Calculations on orthorhombic Cd1 O7 Pb1 Ta2 (space group Imma) with DFT-r2SCAN yield a mixing energy relative to Pb₂Ta₂O₇ and Cd₂Ta₂O₇ in the Fd-3m structure of -32.08 meV/atom.